First-principles data

tetragonal K2GeI2Cl2 [I4/mmm] / r2SCAN+rVV10 / electron mass (in the ab plane): 0.22 m_e / electron mass (along c): 3.8 m_e